First-principles data

Hf₂Mn₃Fe (space group R3̄m), neutral Mn(Hf) defect, 24 atoms per supercell, pure elements as reference / DFT-r2SCAN / formation enthalpy: 1.34 eV
TiNbSi₄ (space group C2/m), (100) surface plane, t_film = 20.4 Å / PET-OMAD-S (machine-learned potential) / specific surface energy: 1.46 J/m^2